First-principles data

| Formula | Space group | Theory | net spin moment [Bohr magnetons per atom] |
|---|---|---|---|
| ordered Cr2In0.5Ga0.5C | #187 | r2SCAN | 0.05 |
| BaCaCoO4 | #11 | r2SCAN+U | 0.00 |
| Rh2Ti3V | #65 | r2SCAN | 0.00 |
| CuNiPdO4 | Imma | r2SCAN+U | 0.14 |
| AlScZnZr | #99 | r2SCAN | 0.02 |
| MnPd6Ta | #123 | r2SCAN | 0.58 |
| Sr2Np2N5 | Ima2 | r2SCAN | 0.00 |
| C5Ni2Yb4 | #25 | r2SCAN | 0.00 |
| CaGdON | P4/mmm | r2SCAN | 1.75 |
| CuRh3Sr2 | #166 | r2SCAN | 0.00 |
| GeNi2Pt5 | #55 | r2SCAN | 0.00 |
| AlMoPt6 | #123 | r2SCAN | 0.15 |
| In3Sc6Zr | #11 | r2SCAN | 0.00 |
| Br6Rb2W | #12 | r2SCAN+U+rVV10 | 0.00 |
| Ge4MnRu | #140 | r2SCAN | 0.00 |
| F6InMnNa | #102 | r2SCAN+U | 0.00 |
| Ba2O5Os | #62 | r2SCAN | 0.00 |
| Ba2MnPd4As3 | P-4m2 | r2SCAN | 0.00 |
| Br3MnNa | #40 | r2SCAN+U+rVV10 | 0.00 |
| Na3Np2SbTe6 | #12 | r2SCAN+rVV10 | 0.00 |
| Ag2Y3 | #55 | r2SCAN | 0.00 |
| FeGeHSc | #129 | r2SCAN | 0.67 |
| Br6LiNp | #148 | r2SCAN+rVV10 | 0.00 |
| Cl6CoNaY | #163 | r2SCAN+U+rVV10 | 0.00 |